Simulation summary

## bixbyite In₂O₃, substitutional Zn on the In site, charge +1, spin 1, on the In site with 6 O at a mean 2.19 Å, about C2 symmetry, nucleus: O with 3 In at 2.16 to 2.27 Å, with the most spin, mean of 2 alike
HSE06 hybrid DFT results
remark: a lower, rearranged state exists
oxygen-17 hyperfine interaction tensor eigenvalue closest to zero: 36.8 MHz
¹⁷O principal hyperfine coupling constant (middle by magnitude): 37.1 MHz
principal component of A(¹⁷O) with the largest absolute value: -144 MHz
core-polarization contribution to the ¹⁷O isotropic hyperfine coupling constant: 52.2 MHz

## an adlayer of PF3 on Mo(110), 1.12 nm² cell
rev-vdW-DF2 results
integral adsorption energy per adsorbate at 6.2 nm⁻² (negative if bound): -1.24 eV

## wurtzite-structure Al₀.₇₅Sc₀.₂₅N with 8.33% of its cation sites occupied by La, zero stress, one Al₃₂Sc₁₂La₄N₄₈ SQS supercell, best unconstrained minimum-energy path found for switching 48 f.u.
r2SCAN meta-GGA results
remark: not checked against measurements
polarization reversal barrier: 56.8 meV per formula unit

## Ta(NH₂)(HF)F₃_ad on N-term. ε-TaN(101̄1)
r2SCAN+rVV10//rev-vdW-DF2 results
remark: the same calculation in rev-vdW-DF2 missed its lab check
formation energy taking Ta(s), HF(g), NH₃(g) and H₂(g) as the reference states: -8.35 eV